Ac<sub>2</sub>NiReO<sub>6</sub> in R-3, No. 148 by r2SCAN+U+rVV10 => largest atomic moment 1.69 μB, magnetisation 0.00 T, lead of parallel spins over the best other order -7 meV per magnetic atom
TbCrB<sub>4</sub> in Cmmm, No. 65 by PBE (remark: 4f moments left out) => net moment 0.00 μB/atom
Au<sub>2</sub>Se in Pn-3m, No. 224 by PBE => energy of formation -0.01 eV/atom
Ca<sub>2</sub>Cu<sub>3</sub>O<sub>6</sub> in C2/m, No. 12 by PBEsol => volume 12.6 Å³/atom
Na<sub>6</sub>(C<sub>2</sub>)(CN<sub>2</sub>)<sub>2</sub> in C2/m, No. 12 by r2SCAN => energy above competing phases 44 meV/atom
Tl<sub>2</sub>C<sub>2</sub>O<sub>5</sub> in C2, No. 5 by r2SCAN => theoretical band gap 3.67 eV
NaMgAs in F-43m, No. 216 by HSE06 => theoretical least direct gap 1.74 eV
CuS in I4/mmm, No. 139 by PBE => energy of formation 0.00 eV/atom; vs experiment: CuS (covellite, P63/mmc): formation enthalpy -53.1 kJ/mol (298.15 K)
Cs2TlFeO4 in C2221 by r2SCAN => volume 20.8 Å³/atom
NdRu3Si2 in P6/mmm by r2SCAN (remark: 4f moments left out; the magnetic order is undecided) => largest atomic moment 0.27 μB, magnetisation 0.00 T, size of the spin polarisation at Fermi level 0.0 %, lead of parallel spins over the best other order 0.0 meV per magnetic atom
Mn<sub>2</sub>OTe in P4/mmm, No. 123 by r2SCAN => energy of formation -1.14 eV/atom
Cu<sub>2</sub>GeTeI<sub>2</sub> in P3m1, No. 156 by HSE06 => theoretical least direct gap 1.64 eV
TaNbS4 in P-6m2 by r2SCAN+rVV10 => energy of formation -1.22 eV/atom
K<sub>4</sub>Sb<sub>2</sub>Br<sub>3</sub>Cl<sub>9</sub> in P1, No. 1 by HSEsol => energy of formation -1.36 eV/atom
AgSbTe in Pnma, No. 62 by r2SCAN+rVV10 => shear modulus 9 GPa, Young's modulus 26 GPa
K2WBr6 in I4/m by r2SCAN+U => spin polarisation of a current along its best direction 0.0 %, largest altermagnetic splitting 0.00 eV, mean altermagnetic splitting 0.000 eV